Calculated properties

rev-vdW-DF2 run on RuF2/RuAl(100) (Al-terminated) finished: d(Ru_ads–Al_surf), shortest = 2.53 Å, shortest Ru-Ru bond length at the adsorbate/surface interface = 3.02 Å, d(F_ads–Al_surf), shortest = 1.79 Å, adsorbate Ru–F bond length = 2.12 Å